Simulation summary

[PBE] NiAs-type PtBi (P63/mmc), neutral Bi vacancy, 48-atom cell, Bi-rich (remark: doubtful: it includes the strain energy of another functional's geometry): defect formation energy = 1.44 eV
[PET-OMat-S (machine-learned potential)] YSi2TaO8 (I-4m2, no. 119), point defect v_Si^0 (site 2 of 2), 36-atom supercell, referenced to the pure elements: defect formation energy = 13.46 eV
[PET-MAD-S 1.6 (machine-learned potential)] tetragonal Pt2Si, point defect Pt_Si^0, 24-atom host supercell, Pt-rich regime (remark: doubtful): defect formation energy = 1.60 eV
[SevenNet-0 (machine-learned potential)] Al4Hf3C6 (R-3m, no. 166), point defect v_Hf^0 (site 1 of 2), 52-atom supercell, referenced to the pure elements: defect formation energy = 7.25 eV
[AM05] SiO2 (P2_1, no. 4), point defect v_O^0 (site 4 of 4), 36-atom host supercell, O-rich regime (remark: doubtful: it includes the strain energy of another functional's geometry): defect formation energy = 4.80 eV
[rVV10] montroydite (HgO) (Pnma), neutral Hg interstitial, 32-atom cell, Hg-rich: defect formation energy = 2.28 eV
[r2SCAN] CuAu-ordered Ga2AsSb (P-4m2), neutral Ga vacancy, 32-atom cell, from the pure elements: defect formation energy = 2.64 eV
[r2SCAN] MgZnO2 (P4/mmm, no. 123), point defect v_Zn^0, 32-atom supercell, referenced to the pure elements: defect formation energy = 4.31 eV
[PBEsol] ilmenite-type MnTiO3, point defect v_Ti^0, 40-atom supercell, referenced to the pure elements (remark: doubtful): defect formation energy = 5.97 eV
[LAK] rutile TiO2 (P42/mnm), neutral C interstitial, 24-atom cell, O-rich (remark: doubtful: it includes the strain energy of another functional's geometry): defect formation energy = 6.53 eV
[MACE-MPA-0+D3(BJ) (machine-learned potential)] MgZn4O5 (R3m, no. 160), point defect v_O^0 (site 1 of 5), 30-atom supercell, referenced to the pure elements: defect formation energy = 4.32 eV
[PBEsol] hcp Pd (P63/mmc), neutral N interstitial, 36-atom cell, from the pure elements: defect formation energy = 0.77 eV
[r2SCAN+SOC] Hf2Zr3N5 (C2/m, no. 12), point defect v_Hf^0, 30-atom supercell, referenced to the pure elements (remark: doubtful: it includes the strain energy of another functional's geometry): defect formation energy = 2.03 eV
[r2SCAN] B2PAs (P-4m2, no. 115), point defect v_B^0, 32-atom supercell, referenced to the pure elements: defect formation energy = 3.40 eV
[PBEsol] Ga4AlAs5 (Cm, no. 8), point defect As_i^0, 30-atom supercell, referenced to the pure elements (remark: doubtful: it includes the strain energy of another functional's geometry): defect formation energy = 3.40 eV
[PET-OMat-S (machine-learned potential)] HfSn2S4Se2, point defect v_Se^0 (next to 3 Sn) in a sheet, 27-atom supercell, referenced to the pure elements: defect formation energy = 0.84 eV